Computed values

When TaBiSr2O6 (Fm-3m, No. 225) is calculated with GGA-PBEsol, the electron effective mass m* is 0.57 m0.
We ran HSE on ZrSSe (P63mc, No. 186) (cell parameters taken from SnSSe) and found that its theoretical smallest valence-to-conduction band gap at the same k-point is 2.048 eV.
We ran optPBE-vdW on CdAg3 (Pm-3m, No. 221) (cell parameters taken from Ag3In) (remark: doubtful) and found that its average Fermi velocity is 12.26 10⁵ m/s.
When Al4Ni2CoMn (P4/mmm, No. 123) is calculated with r²SCAN, the near-Fermi-level density of states (DOS, window half-width ≈ 0.2 eV) is 0.519 states/eV per atom.
When Al2GaIn3As6 (C222, No. 21) is calculated with GW (G0W0@HSE06), the theoretical electronic band gap is 1.37 eV.
We ran HSE on Pt2Si (I4/mmm) and found that its near-Fermi-level density of states (DOS, window half-width ≈ 0.2 eV) is 0.205 states/eV per atom and its average Fermi velocity is 12.61 10⁵ m/s.
We ran SevenNet-0 (machine-learned potential) on SnPbGe2 (Cc) and found that its vt (polycrystal) is 1.256 km s⁻¹ and its Debye temperature from elastic wave velocities is 133.2 K.
When LiPt3Sr2As4 (P-4m2, No. 115) is calculated with r²SCAN, the E_form is -0.93 eV per atom.
When CdSnMg2Se4 (C2/m, No. 12) is calculated with GGA-PBEsol, the E_form is -0.83 eV per atom.
When MgAg2GeSe4 (Ama2) is calculated with r²SCAN, the near-Fermi-level density of states (DOS, window half-width ≈ 0.4 eV) is 0.386 states/eV per atom and the energy per atom referenced to the I-42m atomic arrangement is 105.0 meV per atom.
We ran DFT-LDA on RuUB4 (Cmmm, No. 65) (+1% uniaxial strain parallel to [001]) and found that its near-Fermi-level density of states (DOS, window half-width ≈ 0.4 eV) is 0.980 states/eV per atom.
We ran r²SCAN on Bi3Ga3Au4 (P3m1, No. 156) (-1% (0001) biaxial strain) and found that its near-Fermi-level density of states (DOS, window half-width ≈ 0.2 eV) is 0.410 states/eV per atom, its strain energy is 1.387 meV per atom and its ⟨σ∥⟩ (tension positive) is -0.917 GPa.
We ran PET-OMAD-S (machine-learned potential) on ordered Cd0.4Zn0.6S0.8Te0.2 (R3m, No. 160) and found that its E_form is -0.61 eV per atom.
We ran GGA-PBEsol on Al2TiTa2W3 (Pm, No. 6) and found that its average volume per atom is 15.8 Å³ per atom.
We ran r²SCAN+D3(BJ) on C6H12O2 (P-1, No. 2) (remark: doubtful) and found that its electron effective mass m* is 4.19 m0.
We ran r²SCAN on C16H10ZnN4O2 (P-1, No. 2) (under 2 GPa) and found that its theoretical smallest valence-to-conduction band gap at the same k-point is 2.602 eV.